{"compound": "Sc3In2Al3N8", "space_group": "Cm", "system": "Cm order with 67% unlike pairs", "method": "DFT (LDA)", "remark": "doubtful", "effective mass of electrons [mₑ]": 1.24}
{"compound": "ScInN2", "space_group": "P4/mmm, tetragonal", "method": "DFT-r2SCAN", "effective mass of electrons [mₑ]": 0.13}
{"compound": "hexagonal InGaO3", "space_group": "P6_3/mmc, hexagonal", "method": "r2SCAN+rVV10", "effective mass of electrons [mₑ]": 0.22}
{"compound": "WMoS4", "space_group": "Pm", "system": "+0.75% biaxial strain in the (001) plane", "method": "PBE+D3(BJ)", "remark": "doubtful", "effective mass of electrons [mₑ]": 0.64}
{"compound": "In2ScAlN4", "space_group": "Cm", "system": "-1% uniaxial strain along [100]", "method": "WC", "effective mass of electrons [mₑ]": 0.19}
{"compound": "SnSiO4", "space_group": "Pmmm, orthorhombic", "system": "pressurized to 10 GPa", "method": "DFT-PBE", "effective mass of electrons [mₑ]": 0.27}
{"compound": "HfPtS4", "space_group": "P2/m, monoclinic", "system": "-2.4% isotropic strain within the (100) plane", "method": "rev-vdW-DF2", "effective mass of electrons [mₑ]": 0.42}
{"compound": "2H delafossite CuInO2", "method": "DFT-PBEsol", "effective mass of electrons [mₑ]": 0.49}